Calculations on hafnium-site silver in monoclinic HfO₂ (P2₁/c) (total magnetization (μB): 1 for q = 0, 0 for q = -1) with r2SCAN meta-GGA (remark: one charge is never the lowest (negative U); from an extrapolated curve; such barriers missed their lab check, and real ones can be far lower) yield a height of the crossing point above the initial-state minimum in the configuration coordinate diagram, electron capture at q = 0 of 2.37 eV and a Marcus barrier for electron capture in charge state 0 of 2.23 eV.
With r2SCAN meta-GGA, we obtain for a gallium vacancy neighboring a hydrogen interstitial defect in wurtzite GaN (P6₃mc) (total magnetization (μB): 1 for q = +1, 2 for q = 0) (remark: the spin is unsure; may be a broken-symmetry spin state; such barriers missed their lab check, and real ones can be far lower) a classical barrier to hole trapping by the defect in charge state 0, from configuration-coordinate curves of 0.04 eV and a Marcus activation energy for hole capture by the defect in charge state 0 of 0.04 eV.